Calculated properties

Ru at the (114)[1-10] Σ9 STGB of bcc W (occupying W lattice sites, 2.35 solutes per nm²) was studied in PBEsol+SOC + Landauer transport (remark: the same calculation in r2SCAN missed its lab check on pure metals' clean boundaries; may not be converged), where its increase in resistance-area product over the clean boundary equals 0.060 fΩ m², its resistance-area product equals 1.66 fΩ m², its mean electron reflection probability equals 57.3 % and its Landauer conductance per unit cross-sectional area equals 0.3448 ×10¹⁵ S/m².
Within PBEsol+SOC + Landauer transport, F at the Σ9 (221)[1-10] symmetric tilt grain boundary in fcc Ir (substituting for Ir, 1.13 solute atoms per nm²) (remark: the same calculation in r2SCAN missed its lab check on pure metals' clean boundaries; may not be converged) is found to have an increase in resistance-area product over the clean boundary of 0.012 fΩ m², a resistance-area product of 0.684 fΩ m², a mean electron reflection probability of 56.1 % and a Landauer conductance per unit cross-sectional area of 0.8212 ×10¹⁵ S/m².